Computed values

Within r2SCAN+rVV10, Ca4Zn2As2Te3 in P-3m1 is found to have a density of 4.69 g/cm^3, an E_hull (compound itself excluded from the hull) of 29 meV atom⁻¹ and an energy of cohesion of 3.74 eV atom⁻¹.
MgLi2F4 in Fd-3m was studied in r2SCAN+rVV10, where its shear modulus G equals 27.6 GPa and its modulus of elasticity equals 73.7 GPa.
Within r2SCAN meta-GGA, Si9P4S12 in I-43m is found to have a net magnetic moment μ of 0.00 Bohr magnetons per atom.
Within r2SCAN meta-GGA, the (-212) face of SnLa6Te7 in P-1 is found to have a r2SCAN molecular adsorption energy of H2 of -0.15 eV.
Within HSE06 hybrid DFT, Mg3K4Rb2Si3Te6Se6 in C2 is found to have a computed direct band gap of 2.92 eV and a computed SOC-corrected band gap of 2.71 eV.
Within a learned potential, on slabs that it relaxed and DFT didn't, calcium difluoride in P-62m is found to have a mean surface energy γ of the equilibrium morphology (slabs relaxed by ML force field, not by DFT) of 0.75 J/m², an area fraction of the dominant facet family in the Wulff shape (MLIP-relaxed slabs, no DFT relaxation) of 49 %, an equilibrium crystal shape (ECS) flatness (slabs relaxed by ML potential, not DFT) of 1, a Wulff shape elongation (MLIP-relaxed slabs, no DFT relaxation) of 1.11 and a sphericity of the equilibrium crystal shape from slabs relaxed with a machine-learning potential rather than DFT of 0.94.
LiB28N28 in P-1 was studied in r2SCAN+D4 (remark: the magnetic order is undecided), where its site magnetic moment (max.) equals 0.08 μB and its saturation magnetic polarisation Js equals 0.02 T.
GaNi2CuSr2Te2O12 in P-1 was studied in r2SCAN+U, where its site magnetic moment (max.) equals 1.69 μB, its saturation magnetic polarisation Js equals 0.00 T and its E(lowest non-FM order) − E(FM) equals -4 meV per magnetic atom.
Within an optimally tuned hybrid (PBE-based), Hf2GeSiO8 in I-4m2 is found to have a tuned short-range exact-exchange admixture of 28.5 % and a position variance ⟨r²⟩ − ⟨r⟩² of the tuning Wannier function of 0.95 Å².
A neutral V(Zr) center in Zr3TeO8 in Pca2_1 was studied in r2SCAN meta-GGA, where its vacancy-induced Δμ_tot equals 0.00 μB.
Within r2SCAN meta-GGA, SnLa in Pnma is found to have an incompressibility of 60 GPa.
Within r2SCAN+rVV10, the (11-1) face of Pb2BF7 in P-1 (remark: perhaps lowered by a distortion) is found to have a surface energy σ of 0.36 J/m².